Crystal, Symmetry, Method, Result
ordered La3SbTe1.5Se0.5, "C2/m, no. 12", r2SCAN+rVV10, Se 4p PDOS per atom integrated over occupied states 4.5; band center ε_4p − EF of occupied Se states -4.44 eV
ordered MgSe0.5S0.5, "R-3m, no. 166", GW (G0W0 from r2SCAN), theoretical Eg (direct) 4.59 eV; spectral weight of the quasiparticle peak at the VBM 0.80; QP renormalization factor Z_CBM 0.82; theoretical Eg (with SOC) 3.74 eV; theoretical lowest direct energy gap with spin–orbit effects 4.47 eV
CrCaP2O7, "P-1, no. 2", r2SCAN+U, hole effective mass mh* at 5° from [010] 18 m₀; hole effective mass mh* at 11° from the (100) normal 34 m₀
TiMn2Li3S6, "C2/m, no. 12", r²SCAN, E_f -1.3 eV per atom
In6AuLa, "P4/mmm, no. 123", r²SCAN, In 5s PDOS per atom integrated over occupied states 1.1; band center ε_5s − EF of occupied In states -6.11 eV; In 5p PDOS per atom integrated over occupied states 2.1; band center ε_5p − EF of occupied In states -3.47 eV
CaSF, "Cmce, no. 64", r²SCAN, elastic modulus c44 64.0 GPa; elastic modulus c55 28.9 GPa; elastic modulus c66 27.2 GPa
PdNaH2F8, "P-1, no. 2", r2SCAN+rVV10, electron effective mass m* along a direction tilted 10° from the reciprocal axis b* 3.4 m₀; electron effective mass at 8° from the a axis 12 m₀
ordered Mg0.5Zn0.5Pt, "Cmmm, no. 65", r²SCAN, average volume per atom 15 Å^3/atom
AuPtPdY, "Pmmm, no. 47", r²SCAN, average Bader charge of Y 1.80 e; average Bader charge of Pd -0.40 e; average Bader charge of Pt -0.81 e; average Bader charge of Au -0.59 e
RhMgAs, "P-62m, no. 189", r²SCAN, E_f -0.6 eV per atom
Ti6VO12, P-1, r2SCAN+U, opposite-spin valence band edge below the VBM 2.84 eV; opposite-spin CBM relative to the overall CBM 0.30 eV
MnCrI4, C2/m, r2SCAN+U+rVV10, Cr quadrupolar coupling constant CQ (absolute value) 32.4 MHz; frequency of the uppermost Cr NQR line 16.2 MHz
CrVC2, "R-3m, no. 166", r²SCAN, reflectance at 450 nm 52 %; reflectance at 550 nm 60 %; reflectance at 633 nm 55 %; reflectance at 650 nm 55 %
RhNi14Mo, "Amm2, no. 38", r²SCAN, average Bader charge of Mo 0.77 e; average Bader charge of Ni -0.02 e; average Bader charge of Rh -0.47 e
Ga2InTe4, "I-42m, no. 121", r2SCAN+rVV10, In 5s PDOS per atom integrated over occupied states 1.1; band center ε_5s − EF of occupied In states -7.24 eV; In 5p PDOS per atom integrated over occupied states 1.7; Ga 4s PDOS per atom integrated over occupied states 1.3; band center ε_4s − EF of occupied Ga states -7.30 eV; Ga 4p PDOS per atom integrated over occupied states 1.8
Ga2BiBO6, "C2/c, no. 15", r²SCAN, E_f -2.0 eV per atom